Simulation summary

## half-Heusler TiNiSn (1 1 0), outermost layer TiNiSn, subsurface TiNiSn
r²SCAN results
height of occupied surface states above the valence-band maximum (VBM): 0.18 eV
unoccupied surface-state depth (Ec − Ess): 0.15 eV
azimuthally averaged tensile surface stress: 1.1 N/m

## Ca3 O7 Ti2 (1 1 0) (Cmc21, orthorhombic), outermost layer O (out of CaO), subsurface Ca (out of CaO) and O, from the bulk band edges
HSE results
VBM depth below vacuum: 6.86 eV

## Ga1 In1 O3 (0001) (R-3, rhombohedral), outermost layer Ga, subsurface 3 O, from the bulk band edges
HSE results
conduction band minimum below the vacuum level: 4.33 eV

## Bi1 O2 W1 (R-3m, rhombohedral)
r2SCAN+U results
formation energy: -1.19 eV atom⁻¹